Calculated properties

## Pt₅Ni₄ (space group C2/m)
vdW-DF results
remark: doubtful: it includes the strain energy of another functional's geometry
formation energy: 0.0 eV atom⁻¹

## RbLi₂YCl₆ (space group R3̄)
r2SCAN+rVV10 results
formation energy: -2.4 eV atom⁻¹

## BiSbSe₃ (space group Pmn2₁), nanosheet, 1 layer
rVV10 results
formation energy: -0.2 eV atom⁻¹

## La₃Rh₉B₂Ge (space group P3̄m1)
SCAN results
remark: doubtful: it includes the strain energy of another functional's geometry
formation energy: -0.7 eV atom⁻¹

## Ga₄Al₄AsPSb₆ (space group Cm)
DFT (r2SCAN) results
formation energy: -0.2 eV atom⁻¹

## SrSc₂S₄ (space group Cmcm)
DFT (PBEsol) results
formation energy: -2.1 eV atom⁻¹

## B3PAsSb (space group Cm)
SCAN results
remark: doubtful: it includes the strain energy of another functional's geometry
formation energy: 0.0 eV atom⁻¹

## Ta₃WAl₁₂ (space group Immm)
PET-OMAD-S (machine-learned potential) results
formation energy: -0.3 eV atom⁻¹

## RuRhCo (space group I4mm)
DFT (r2SCAN) results
remark: doubtful: it includes the strain energy of another functional's geometry
formation energy: 0.1 eV atom⁻¹

## Co₁₀MoWSi₈ (space group I4/mmm)
DFT (r2SCAN) results
remark: doubtful
formation energy: -0.3 eV atom⁻¹

## Hf2N (space group Pnnm)
r2SCAN+D3(BJ)-ATM results
formation energy: -1.4 eV atom⁻¹

## La4PtCu3 (space group Pmm2)
DFT (PBEsol) results
formation energy: -0.4 eV atom⁻¹